{"formula": "Ca5As4", "sg": "Cmce, no. 64", "case": "hole-type charge carriers", "xc": "HSE06 + spin-orbit coupling", "thermoelectric power (TEP) at 900 K with doping of 1e+18 per cubic centimetre [uV/K]": 51, "thermoelectric power (TEP) at 900 K with doping of 1e+19 per cubic centimetre [uV/K]": 361, "thermoelectric power (TEP) at 900 K with doping of 1e+20 per cubic centimetre [uV/K]": 217, "thermoelectric power (TEP) at 900 K with doping of 1e+21 per cubic centimetre [uV/K]": 81}
{"formula": "La6Al2GeS14", "sg": "P3, no. 143", "case": "hole-type charge carriers", "xc": "r²SCAN + spin-orbit coupling", "thermoelectric power (TEP) at 900 K with doping of 1e+18 per cubic centimetre [uV/K]": 684, "thermoelectric power (TEP) at 900 K with doping of 1e+19 per cubic centimetre [uV/K]": 487, "thermoelectric power (TEP) at 900 K with doping of 1e+20 per cubic centimetre [uV/K]": 293, "thermoelectric power (TEP) at 900 K with doping of 1e+21 per cubic centimetre [uV/K]": 124}
{"formula": "K2ScSi4O10F", "sg": "I4/m, no. 87", "case": "n-type carriers", "xc": "r²SCAN + spin-orbit coupling", "thermoelectric power (TEP) at 900 K with doping of 1e+18 per cubic centimetre [uV/K]": -564, "thermoelectric power (TEP) at 900 K with doping of 1e+19 per cubic centimetre [uV/K]": -367, "thermoelectric power (TEP) at 900 K with doping of 1e+20 per cubic centimetre [uV/K]": -184, "thermoelectric power (TEP) at 900 K with doping of 1e+21 per cubic centimetre [uV/K]": -81}
{"formula": "Na3AgS2", "sg": "Ibam, no. 72", "case": "hole-type charge carriers", "xc": "HSE06 + spin-orbit coupling", "thermoelectric power (TEP) at 900 K with doping of 1e+18 per cubic centimetre [uV/K]": 787, "thermoelectric power (TEP) at 900 K with doping of 1e+19 per cubic centimetre [uV/K]": 589, "thermoelectric power (TEP) at 900 K with doping of 1e+20 per cubic centimetre [uV/K]": 391, "thermoelectric power (TEP) at 900 K with doping of 1e+21 per cubic centimetre [uV/K]": 201}